* TaSbO5 (I4mm), under 20 GPa: DFT-PBEsol (remark: doubtful) minimum first-shell coordination distance d_min of Sb 1.834 angstrom, maximum distance from Sb to its first-shell neighbors 1.852 angstrom
* ordered BiSbS1.5Te1.5 (Cm): PBE+D3(BJ) minimum first-shell coordination distance d_min of Sb 2.701 angstrom, maximum distance from Sb to its first-shell neighbors 2.729 angstrom
* BiSbNb2Cl16 (C2): PBE+D3(BJ) minimum first-shell coordination distance d_min of Sb 2.378 angstrom, maximum distance from Sb to its first-shell neighbors 2.378 angstrom
* BiSb3Te6 (Cm): PBE+D3(BJ) minimum first-shell coordination distance d_min of Sb 2.877 angstrom, maximum distance from Sb to its first-shell neighbors 3.287 angstrom
* Fe2GaSb (iron gallium antimonide) (P21): DFT-PBE minimum first-shell coordination distance d_min of Sb 2.534 angstrom, maximum distance from Sb to its first-shell neighbors 3.130 angstrom
* CoNiSb6 (C2/m): DFT-PBE minimum first-shell coordination distance d_min of Sb 2.539 angstrom, maximum distance from Sb to its first-shell neighbors 2.589 angstrom